Calculated properties

| crystal | system | method | remark | result |
|---|---|---|---|---|
| β-Si3N4(0001) with 6.0 NH2 and 6.0 NH per nm² | band of the N-H stretch of hydrogen-bonded NH bonded to two Si (the higher in wavenumber of 2 such; one mode per cell) at the reacting site after the step N-H* + SiCl4 → N-SiCl3* + HCl, 1.5 nm² cell | GGA-PBEsol | the product may have lower forms | ⟨d⟩ of the stretching bonds 1.048 Å |
| amorphous InGaO_x (In/Ga = 1/2) | O atom (neighbours Ga at 1.84 Å (which has 4 O), Ga at 1.89 Å (5 O), Ga at 1.95 Å (4 O); 3.61 Å from the defect) at an O vacancy with one H 3.6 Å away (charge -1; as H on metal; the missing O was bonded to 1 In and 2 Ga; the metals nearest to the vacant site are In at 1.5 Å, Ga at 1.7 Å, In at 2.5 Å, Ga at 3.0 Å and Ga at 3.3 Å) | r²SCAN | such values missed their lab check; a learned potential made the glass; metals trap two of the electrons, and in HSE06 such forms are almost never as stable as charge +1 | nuclear quadrupole coupling constant C_Q of ¹⁷O 4.72 MHz; ηQ 0.83 |
| As-vacancy defect near the interface of pseudomorphically strained In0.5Al0.5As on In0.5Ga0.5As(001) | 5.1 Å into the In0.5Al0.5As from interface 1, at a site bonded to 2 Al + 2 In, Fermi level at the VBM of In0.5Ga0.5As, against grey As | HISS | one site in one model; the defect moves or rebonds away from this site; not converged with the cell's size; not checked against measurements | formation energy of the defect with charge q = -3 7.66 eV |
| gaseous Cu(acac)(C2Me2) | name: (acetylacetonato)(2-butyne)copper | binary-encounter-Bethe (BEB) theory on Hartree-Fock orbitals with an ωB97M-V threshold | not checked against measurements | maximum of the total ionization cross section σ_ion(E) for electron collisions 24.9 Å²; electron energy at the ionization cross section maximum 89 eV |
| hydroxylated α-cristobalite SiO2(101) (single silanols, 4.9 OH/nm²) | band of the bend of CH bonded to two C and Hf (the 3rd highest in wavenumber of 4 such; 6 modes per cell) at the reacting site after the step O-H* + Hf(MeCp)2Me(OMe) → O-Hf(MeCp)2Me* + MeOH, in-plane cell area of 1.6 nm² | r²SCAN+rVV10 | not checked against measurements; the product may have lower forms | infrared band strength per cell for out-of-plane polarisation 13 km/mol |
| dissociation of adsorbed Al(CH3CH(CH2)CH3)2(EtCp) into Al(CH3CH(CH2)CH3)(EtCp) and CH3CH(CH2)CH3, both adsorbed, on Al-terminated Ni2Al3(10-11) | - | optB88-vdW//rev-vdW-DF2 | the same calculation in rev-vdW-DF2 missed its lab check; an adsorbate's ring lies on the surface, and has nearly left its metal; the barrier may be too low, as DFT didn't follow the whole path | reaction barrier measured from the adsorbed reactant 0.67 eV |
| sphalerite ZnTe | substitutional F on the Te site (F_Te), defect charge +1, F in a relaxed off-site position, scattering by free carriers excluded | PBEsol (partly with r²SCAN force constants) + T-matrix and Boltzmann transport | the same calculation in r2SCAN missed its lab check on dopants that give free carriers; the defect's scattering is probably a little low | κ_lat(300 K) at a defect concentration of 1×10¹⁷ cm⁻³ 21.5 W/(m K); 300 K lattice thermal conductivity at a defect density of 1E18 cm-3 20.5 W/(m K); lattice heat conductivity for 1 × 10¹⁹ defects per cubic centimeter at 300 K 15.2 W/(m K); lattice thermal conductivity κL (300 K, 1e20 defects/cm³) 6.81 W/(m K); κL at 300 K with 1 × 10²¹ defects/cm³ 2.29 W/(m K) |
| gaseous Li2(hmds)2(C4H10O)2 in the saturated vapor over solid Li2(hmds)2(C4H10O)2 (C4H10O has SMILES CCOCC) | crystalline molecular solid, P-4n2 symmetry, primitive-cell Z = 2 | r²SCAN+rVV10//rev-vdW-DF2 | the same calculation in rev-vdW-DF2 missed its lab check on differences between like compounds; melting and decomposition are ignored; a very soft mode may overstate the entropy and pressure | gas-phase mole fraction at the 1 Torr saturation temperature 0.28 |